Calculated properties

[r²SCAN+D3(BJ)] PtV2Te6, neutral Pt-on-V antisite in a sheet, 27-atom cell (remark: doubtful): work function = 4.92 eV
[HSE06] Cd4Se3Te(11-20) slab [R3m, #160], 10.9 Å film: calculated band gap = 1.93 eV
[r2SCAN] C14 Laves phase KAg2(10-10) slab, 9.9 Å film: mean distance to the nearest neighbour = 3.004 Å, distance between the film's outermost nuclei = 9.353 Å, shortest distance between two atoms = 2.747 Å
[r2SCAN] In10Sn4Bi [I4/m, #87], Ag_In (8-fold site), 1 in 20: density of states within about 0.4 eV of the Fermi level = 0.356 states/eV per atom
[LDA] MnFeAl2 [I-4m2, #119] (remark: doubtful: it includes the strain energy of another functional's geometry): energy of formation = -0.18 eV per atom
[HSE06] wurtzite-derived beryllium silicon nitride, Se_N (site 2 of 2), 1 in 32: lattice constant a = 4.996 Å, lattice constant b = 5.782 Å, lattice constant c = 4.714 Å, mean distance from the doped site to its 4 nearest neighbours = 2.149 Å, change in volume per atom = 2.783 %
[WC] ScAuGa(11-20) slab [P63/mmc, #194], 8.8 Å film: work function = 4.43 eV
[HISS+SOC] AuBi(110) slab [Fm-3m, #225], 18.6 Å film: work function = 4.52 eV